DFT results

TaMoNiPt [No. 47] was studied in MN12-SX, where its calculated VBM–CBM gap equals 0.00 eV.

Cu₂HgGeTe₂SSe [No. 8] (uniaxial [001] strain of -1.2%) was studied in DFT-r2SCAN (remark: without LO-TO splitting), where its highest Γ-point phonon frequency equals 323 cm⁻¹.